DFT results

Q: What does r²SCAN+SOC give for the (11-20) surface of Sc2Y3 (space group R-3m) (t_film = 6.8 Å)?
A: The work function is 3.09 eV.

Task: estimate the SCAN+rVV10 result for the (010) surface of Cs2Ge3Te5 (space group C2/m) (8.7 Å film).
Answer: work function 4.28 eV

Q: What does r2SCAN meta-GGA give for the (100) surface of LaPtAuAl2 (space group P4/nmm) (4.4 Å film)?
A: The work function is 3.27 eV.

Task: estimate the r2SCAN meta-GGA result for the (001) surface of CuIn4 (space group P4/nbm) (5.8 Å film) (remark: doubtful).
Answer: work function 4.07 eV